Computed values

LDA run on SnSi₄GeC₄ (#8) (remark: doubtful: it includes the strain energy of another functional's geometry) finished: energy relative to the composition-weighted average of SnSi₄Ge₅ and SnSi₄C₅ in their Imm2 forms = 191.5 meV per atom